DFT results

compound  symmetry  system  functional  remark  result
IrAl (CsCl prototype), Σ5 (310)[001] symmetric tilt GB, Sn on Al site  -  substituting for Al 2.0 Å from the boundary plane, one solute atom per 0.85 nm²  DFT-r2SCAN  not checked against measurements  bulk-to-segregation-site energy difference for the solute, substitutional in bulk IrAl as reference (negative = exothermic segregation) -1.52 eV
nickel monoaluminide (NiAl)  Pm-3m, cubic  vacancy-mediated migration of Si, starting from Si on Ni's site and a vacancy of Ni, whose lowest pair has Si moved to Al's site, rich limits set by the pure elements or spontaneous vacancies, ignoring other compounds  optB86b-vdW on r2SCAN geometries  the same calculation in r2SCAN missed its lab check; an upper bound; diffusion in real samples may be far faster  Ni-rich activation energy for diffusion via equilibrium vacancies 2.88 eV; Al-rich activation energy for diffusion via equilibrium vacancies 1.82 eV
dissociation of adsorbed Ir(CH2CHCH2)3 into adsorbed Ir(CH2CHCH2)2(CH2CCH2) and H on H-precovered Ir(211) (5.5 H atoms per nm²)  -  1.82 nm² cell  optB88-vdW//rev-vdW-DF2  the same calculation in rev-vdW-DF2 missed its lab check on clean surfaces' barriers  activation barrier relative to the adsorbed reactant 0.65 eV; difference in gas-referenced transition-state energy between the covered and clean surfaces (covered − clean) 1.26 eV
a-GaZnO (Ga:Zn = 1:1)  -  Ga atom (bonded to 4 O; 2.41 Å from the defect) at interstitial H (charge +1; as a hydroxyl; nearest metals Ga at 2.4 Å, Zn at 2.4 Å, Ga at 3.0 Å, Zn at 3.1 Å and Zn at 3.5 Å)  DFT-r2SCAN  not checked against measurements; a learned potential made the glass; without the cell's charged background, about 0.2 eV higher per unit of positive charge; with the core hole its sign may differ  Ga 1s binding energy shift in the initial-state approximation, relative to the Ga mean in the pristine film -0.02 eV; change in the atom's initial-state Ga 1s binding energy on introducing the defect 0.20 eV
gallium phosphide (GaP)  F-43m, cubic  Cu interstitial at the P-core 30° Shockley partial dislocation, Burgers vector 1/6⟨112⟩, line along ⟨110⟩, glide plane (111), core structure: glide set, with its core atoms paired along the line, one defect per 15.4 Å of line  DFT-r2SCAN  this method missed its lab check in Si; includes the potential of a charged line, which depends on the cell  defect–dislocation binding energy at E_F = E_V + 0.29 eV, positive for attraction 0.43 eV; defect–dislocation binding energy at E_F = E_V + 1 eV, positive for attraction 1.85 eV
HZO (HfZrO4)  Pc, monoclinic  vacancy–La defect pair (V_O–La_Zr), on the O site with 1 Hf + 2 Zr neighbours at a mean 2.11 Å, net spin 1 μB at charge 0 and 0 μB at charge -1  DFT-r2SCAN  the host also self-traps holes; such energies were too low in their lab check  E_em for hole capture at q = -1 (vertical, if radiative) 3.03 eV
nickel disilicide (NiSi2)  Fm-3m, cubic  Os substitutional on Si (Os_Si), rich limits set by the pure elements or spontaneous vacancies, ignoring other compounds  RPBE on r2SCAN geometries  not checked against measurements  heat of solution of bulk osmium at the Ni-rich limit 0.33 eV; heat of solution of bulk osmium at the Si-rich limit 0.80 eV
(101)-oriented α-cristobalite SiO2 with a single-silanol surface concentration of 4.9 × 10¹⁴ cm⁻²  -  C atom (in a molecule with no bond to the surface; bonded to 3 H and C; one of 2 alike) of intact adsorbed Et2S, coverage 0.61 per nm²  PBEsol ΔSCF on r2SCAN+rVV10 geometries  not checked against measurements  core-level C 1s binding-energy shift (relative to C bonded to 3 H and C in gaseous Et2S) -0.48 eV
GaN(10-10), with one F on each top Ga and one H on each top N  -  surface F atom (bonded to Mo of the adsorbate; 2.6 Å above the adsorbate-free surface's top heavy atom) beside reacted MoO2Cl2 (turned into Cl2FMoO2 (with F from the slab, on F and Ga)), coverage 1.01 per nm²  HSE06 ΔSCF on r2SCAN+rVV10 geometries  its lab check passed, but had no case like this; other products may be lower  F 1s core ionization energy (relative to the vacuum level of the surface with no adsorbate, calibrated using one experimental peak) 690.38 eV
H interstitial near the polar-face interfaces of SiO2 on 4H-SiC, model 3  -  2.3 Å into the 4H-SiC from interface 2, the C face, (000-1), of 4H-SiC against SiO2, bonded to 1 C at charge +1, bonded to 3 Si at charge -1  HISS  one site in one model; a metastable level in HSE06; the same calculation in HSE06 missed its lab check  thermodynamic charge-state transition energy (+1/0) measured from the valence band top of 4H-SiC 3.02 eV
amorphous 3:1:1 indium-gallium-zinc oxide  -  In atom (bonded to 5 O; 3.74 Å from the defect) at an O vacancy holding two H (charge +2; as one H on metal and a hydroxyl; the missing O was bonded to 3 In and 1 Zn; nearest metals In at 2.1 Å, In at 2.2 Å, Zn at 2.7 Å, In at 2.7 Å and Zn at 2.9 Å)  DFT-r2SCAN  not checked against measurements; a learned potential made the glass; without the cell's charged background, about 0.2 eV higher per unit of positive charge; with the core hole its sign may differ  In 1s binding energy shift in the initial-state approximation, relative to the In mean in the pristine film 0.19 eV; change in the atom's initial-state In 1s binding energy on introducing the defect 0.18 eV
magnesium oxide (MgO)  Fm-3m, cubic  decohesion between adjacent (210) planes, with a stepped cut in a cell of 4.20 × 9.38 Å  PBEsol on rescaled r2SCAN geometries  not checked against measurements  ideal work of separation to form two relaxed surfaces in the most favorable configuration found with r2SCAN 3.03 J/m²
rutile TiO2  P42/mnm  Tc on Ti's site, net spin 2 μB at charge +1 and 3 μB at charge 0  DD-r2SCAN  depends on the cell's size; the host also self-traps holes; from an extrapolated curve; such barriers missed their lab check, and real ones can be far lower  classical barrier to hole trapping by the defect in charge state 0, from configuration-coordinate curves 0.15 eV
nickel (Ni)  Fm-3m, cubic  Ag–vacancy pair (V_Ni–Ag_Ni), in the lowest form on its migration path  RPBE  this method missed its lab check  minimum principal component of the elastic dipole tensor (positive = expansive) 1.2 eV; intermediate eigenvalue of the elastic dipole tensor (positive for lattice expansion) 4.4 eV; maximum eigenvalue of the elastic dipole tensor P_ij (positive = expansive) 5.0 eV
GB diffusion of N in the Σ5 (210)[001] symmetric tilt GB of fcc Ag  -  -  DFT-PBEsol  the same calculation in r2SCAN missed its lab check  segregation energy relative to the most stable site in bulk Ag (negative = favourable) -0.55 eV
reaction of SiF2(OH)(CH3) with NH2OH in water to give CH4 and SiF2(OH)(ONH2)  -  undissociated molecules at 1 mol/L in pure water, no explicit solvent  ωB97M-V/SMD//B3LYP-D4  checked against only a few measurements  reaction Gibbs energy Δ_rG at 25 °C -68.9 kJ/mol; ΔE_rxn (electronic) -71.5 kJ/mol